First-principles data

- Cs2AgCl7 in I4/mmm, +1.6% uniaxial strain along [001]: SCAN computed E_gap 1.1 eV